{"formula": "SrAgAl", "sg": "Pnma", "xc": "DFT (r2SCAN)", "average Sr Bader charge [e]": 1.31, "average Ag Bader charge [e]": -1.46, "average Al Bader charge [e]": 0.15}
{"formula": "ScZrRu", "sg": "C2/m", "xc": "DFT (r2SCAN)", "average Sc Bader charge [e]": 1.35, "average Zr Bader charge [e]": 0.92, "average Ru Bader charge [e]": -2.27}